formula & symmetry & theory & volume [Å³/atom] \\
\hline
Tl$_{3}$Pt$_{2}$ & No. 164 & PBEsol & 21.7 \\